Relaxed structures from a DFT study of Zr on Al's site next to interstitial H in AlN (P63mc)

They can include metastable forms, forms that only their symmetry keeps from distorting, and reference structures, such as a clean host or a free molecule. Many lattices were held, and may come from another functional. Learned potentials proposed many of the starting structures, and made any amorphous part.

A supercell with the defect (35 Al, 1 H, 36 N and 1 Zr atoms), relaxed in r2SCAN:
73
Lattice="-7.7678 -2.6908 -4.9789 7.7678 2.6908 -4.9789 4.6607 -8.0725 4.9789" pbc="T T T"
N -1.539 -0.885 -8.087
N 1.57 -0.89 -8.08
Al 0.013 -1.783 -7.499
N -3.161 -1.599 -5.685
N 1.542 -4.465 -5.552
N 4.657 -4.482 -5.579
N 0.077 -1.748 -5.638
N 3.117 -1.794 -5.527
N 4.656 0.895 -5.53
Zr -3.038 -3.549 -5.066
Al 1.551 -6.26 -4.975
Al 4.65 -6.271 -4.976
Al 3.1 -3.599 -4.976
Al 1.566 -0.875 -4.99
Al 4.663 -0.897 -4.957
Al 6.21 1.818 -4.992
Al -0.036 -3.522 -4.944
Al -1.519 -0.962 -4.946
H -1.533 -2.68 -4.382
N -4.666 -6.278 -3.071
N -1.553 -6.261 -3.088
N 1.56 -6.292 -3.076
N 4.663 -6.283 -3.077
N 7.779 -6.285 -3.091
N 3.119 -3.611 -3.086
N 6.218 -3.623 -3.107
N 1.538 -0.884 -3.093
N 7.787 -0.885 -3.11
N -3.13 -3.602 -2.959
N 0.04 -3.599 -3.021
N -1.553 -0.855 -3.025
N 4.661 -0.897 -3.008
Al 6.266 -1.833 -2.572
Al 4.65 0.962 -2.571
Al -3.107 -7.168 -2.495
Al -0.001 -7.166 -2.495
Al 3.114 -7.185 -2.471
Al 6.218 -7.177 -2.499
Al 1.574 -4.507 -2.475
Al 4.667 -4.494 -2.489
Al 7.778 -4.491 -2.494
Al -0.006 -1.788 -2.476
Al 3.06 -1.825 -2.527
Al 9.311 -1.789 -2.47
Al -4.691 -4.501 -2.445
Al -1.527 -4.481 -2.443
Al -3.097 -1.772 -2.446
N 6.36 -1.935 -0.707
N -1.565 -9.864 -0.594
N 3.119 -7.198 -0.573
N 6.221 -7.163 -0.604
N -0.021 -7.145 -0.602
N 1.55 -4.528 -0.584
N 4.661 -4.49 -0.586
N 7.795 -4.512 -0.601
N 10.87 -4.461 -0.585
N 2.959 -1.887 -0.642
N -0.03 -1.791 -0.588
N -1.556 -4.482 -0.55
Al -0.046 -8.912 -0.011
Al -1.566 -6.282 -0.009
Al 1.559 -6.307 0.006
Al 4.657 -6.292 -0.002
Al 7.76 -6.279 -0.009
Al 6.248 -3.654 -0.009
Al 0.018 -3.588 -0.016
Al 3.076 -3.636 0.009
Al 1.506 -0.9 -0.009
N 1.548 -6.271 1.906
N 4.661 -6.264 1.896
N 7.736 -6.259 1.871
Al 6.203 -7.168 2.482
Al 3.107 -7.146 2.5

A supercell with the defect (35 Al, 1 H, 36 N and 1 Zr atoms), relaxed in HSE06:
73
Lattice="-7.7678 -2.6908 -4.9789 7.7678 2.6908 -4.9789 4.6607 -8.0725 4.9789" pbc="T T T"
N -1.54 -0.885 -8.088
N 1.568 -0.89 -8.079
Al 0.012 -1.783 -7.498
N -3.161 -1.604 -5.683
N 1.543 -4.465 -5.553
N 4.657 -4.482 -5.579
N 0.074 -1.75 -5.634
N 3.117 -1.794 -5.527
N 4.656 0.894 -5.531
Zr -3.035 -3.548 -5.068
Al 1.551 -6.26 -4.976
Al 4.65 -6.27 -4.976
Al 3.1 -3.599 -4.976
Al 1.565 -0.876 -4.99
Al 4.662 -0.897 -4.957
Al 6.21 1.817 -4.993
Al -0.034 -3.525 -4.945
Al -1.52 -0.959 -4.946
H -1.539 -2.683 -4.364
N -4.666 -6.279 -3.071
N -1.553 -6.261 -3.088
N 1.56 -6.292 -3.076
N 4.663 -6.282 -3.077
N 7.779 -6.285 -3.091
N 3.119 -3.61 -3.085
N 6.219 -3.623 -3.107
N 1.539 -0.884 -3.093
N 7.787 -0.886 -3.11
N -3.133 -3.604 -2.966
N 0.041 -3.6 -3.021
N -1.554 -0.853 -3.026
N 4.661 -0.896 -3.007
Al 6.267 -1.834 -2.572
Al 4.649 0.962 -2.571
Al -3.107 -7.167 -2.495
Al -0.001 -7.165 -2.495
Al 3.114 -7.185 -2.472
Al 6.218 -7.177 -2.5
Al 1.575 -4.508 -2.475
Al 4.667 -4.494 -2.488
Al 7.778 -4.492 -2.495
Al -0.007 -1.789 -2.478
Al 3.06 -1.824 -2.526
Al 9.311 -1.79 -2.47
Al -4.691 -4.501 -2.446
Al -1.528 -4.48 -2.446
Al -3.096 -1.773 -2.449
N 6.356 -1.933 -0.705
N -1.565 -9.864 -0.594
N 3.118 -7.196 -0.573
N 6.221 -7.163 -0.604
N -0.021 -7.145 -0.602
N -1.557 -4.481 -0.551
N 1.55 -4.527 -0.583
N 4.661 -4.489 -0.585
N 7.796 -4.512 -0.601
N 10.871 -4.461 -0.585
N 2.965 -1.882 -0.638
N -0.03 -1.791 -0.589
Al -0.045 -8.911 -0.012
Al -1.566 -6.281 -0.01
Al 1.559 -6.306 0.006
Al 4.657 -6.291 -0.003
Al 7.761 -6.28 -0.01
Al 6.249 -3.654 -0.01
Al 0.018 -3.588 -0.018
Al 3.077 -3.636 0.009
Al 1.506 -0.9 -0.009
N 1.548 -6.27 1.906
N 4.662 -6.264 1.896
N 7.736 -6.259 1.871
Al 6.203 -7.168 2.483
Al 3.108 -7.145 2.5

A supercell with the defect (35 Al, 1 H, 36 N and 1 Zr atoms), relaxed in PBEsol:
73
Lattice="-7.7678 -2.6908 -4.9789 7.7678 2.6908 -4.9789 4.6607 -8.0725 4.9789" pbc="T T T"
N -1.539 -0.885 -8.089
N 1.568 -0.89 -8.08
Al 0.011 -1.783 -7.5
N -3.159 -1.604 -5.684
N 1.54 -4.463 -5.551
N 4.657 -4.482 -5.579
N 0.073 -1.751 -5.635
N 3.118 -1.794 -5.527
N 4.656 0.893 -5.533
Zr -3.038 -3.55 -5.073
Al 1.55 -6.258 -4.975
Al 4.65 -6.27 -4.975
Al 3.1 -3.599 -4.977
Al 1.566 -0.875 -4.99
Al 4.663 -0.897 -4.956
Al 6.209 1.819 -4.996
Al -0.035 -3.523 -4.943
Al -1.519 -0.961 -4.945
H -1.54 -2.683 -4.346
N -4.667 -6.279 -3.069
N -1.553 -6.26 -3.087
N 1.561 -6.293 -3.075
N 4.663 -6.283 -3.076
N 7.779 -6.285 -3.09
N 3.12 -3.611 -3.086
N 6.219 -3.624 -3.107
N 1.539 -0.883 -3.093
N 7.787 -0.884 -3.112
N -3.134 -3.605 -2.971
N 0.043 -3.599 -3.019
N -1.553 -0.852 -3.024
N 4.661 -0.897 -3.007
Al 6.266 -1.832 -2.576
Al 4.65 0.96 -2.574
Al -3.106 -7.167 -2.495
Al -0.001 -7.166 -2.495
Al 3.114 -7.186 -2.471
Al 6.218 -7.177 -2.5
Al -1.529 -4.478 -2.45
Al 1.578 -4.508 -2.474
Al 4.668 -4.494 -2.488
Al 7.778 -4.491 -2.494
Al -3.096 -1.775 -2.453
Al -0.006 -1.788 -2.479
Al 3.061 -1.824 -2.527
Al 9.309 -1.789 -2.47
Al -4.693 -4.502 -2.448
N 6.357 -1.93 -0.706
N -1.566 -9.864 -0.593
N 3.119 -7.2 -0.572
N 6.22 -7.163 -0.605
N -0.019 -7.146 -0.602
N -1.557 -4.48 -0.552
N 1.551 -4.53 -0.582
N 4.661 -4.49 -0.584
N 7.796 -4.511 -0.6
N 10.87 -4.459 -0.584
N 2.964 -1.884 -0.638
N -0.03 -1.791 -0.59
Al -0.046 -8.914 -0.01
Al -1.566 -6.281 -0.012
Al 1.56 -6.309 0.007
Al 4.657 -6.292 -0.003
Al 7.76 -6.279 -0.011
Al 6.247 -3.653 -0.008
Al 0.02 -3.587 -0.021
Al 3.078 -3.636 0.011
Al 1.507 -0.899 -0.009
N 1.548 -6.27 1.907
N 4.662 -6.263 1.896
N 7.735 -6.259 1.871
Al 6.203 -7.168 2.483
Al 3.108 -7.142 2.501

A supercell with the defect (35 Al, 1 H, 36 N and 1 Zr atoms), relaxed in RPBE:
73
Lattice="-7.7678 -2.6908 -4.9789 7.7678 2.6908 -4.9789 4.6607 -8.0725 4.9789" pbc="T T T"
N -1.538 -0.885 -8.089
N 1.569 -0.889 -8.08
Al 0.012 -1.783 -7.501
N -3.16 -1.6 -5.685
N 1.539 -4.463 -5.551
N 4.657 -4.482 -5.579
N 0.075 -1.75 -5.637
N 3.117 -1.795 -5.525
N 4.656 0.894 -5.531
Zr -3.04 -3.551 -5.069
Al 1.55 -6.258 -4.975
Al 4.65 -6.269 -4.975
Al 3.1 -3.6 -4.977
Al 1.566 -0.874 -4.99
Al 4.663 -0.897 -4.957
Al 6.209 1.819 -4.996
Al -0.036 -3.522 -4.943
Al -1.518 -0.962 -4.945
H -1.537 -2.681 -4.355
N -4.667 -6.279 -3.069
N -1.553 -6.259 -3.087
N 1.561 -6.294 -3.075
N 4.663 -6.283 -3.076
N 7.78 -6.286 -3.091
N 3.121 -3.612 -3.086
N 6.218 -3.625 -3.107
N 1.538 -0.882 -3.093
N 7.787 -0.884 -3.112
N -3.134 -3.605 -2.962
N 0.045 -3.6 -3.019
N -1.553 -0.85 -3.023
N 4.661 -0.897 -3.008
Al 6.266 -1.832 -2.578
Al 4.65 0.96 -2.576
Al -3.106 -7.166 -2.496
Al -0.001 -7.166 -2.495
Al 3.114 -7.187 -2.471
Al 6.218 -7.177 -2.501
Al 1.578 -4.509 -2.474
Al 4.668 -4.494 -2.487
Al 7.778 -4.492 -2.495
Al -3.095 -1.774 -2.45
Al -0.006 -1.788 -2.479
Al 3.061 -1.825 -2.53
Al 9.309 -1.789 -2.469
Al -4.694 -4.502 -2.445
Al -1.527 -4.479 -2.447
N 6.36 -1.933 -0.708
N -1.566 -9.865 -0.593
N 3.119 -7.201 -0.571
N 6.22 -7.162 -0.605
N -0.02 -7.145 -0.602
N 1.551 -4.531 -0.582
N 4.661 -4.489 -0.584
N 7.797 -4.511 -0.601
N 10.87 -4.458 -0.584
N 2.96 -1.887 -0.641
N -0.031 -1.791 -0.59
N -1.556 -4.48 -0.55
Al -0.047 -8.913 -0.01
Al -1.566 -6.281 -0.011
Al 1.56 -6.31 0.006
Al 4.657 -6.292 -0.003
Al 7.76 -6.28 -0.011
Al 6.248 -3.654 -0.008
Al 0.02 -3.588 -0.021
Al 3.078 -3.637 0.01
Al 1.506 -0.899 -0.01
N 1.548 -6.269 1.907
N 4.662 -6.263 1.896
N 7.734 -6.259 1.871
Al 6.203 -7.168 2.483
Al 3.108 -7.141 2.501
